{"formula": "amorphous InGaZnO4 generated with a cooling rate of 3 K/ps", "case": "O atom (bonded to 1 In and 2 Ga; 2.59 Å from the defect) at an O vacancy holding one H (charge -1; as H on metal; the missing O was bonded to 2 Ga and 2 Zn; nearest metals Zn at 1.3 Å, Zn at 1.6 Å, Ga at 2.3 Å, In at 2.8 Å and Ga at 3.2 Å)", "xc": "LAK on r2SCAN geometries", "remark": "such values missed their lab check; a learned potential made the glass; it may ionize in a larger cell; metals trap two of the electrons, and in HSE06 such forms are almost never as stable as charge +1", "electric quadrupole coupling constant C_Q of the O-17 nucleus [MHz]": 4.58}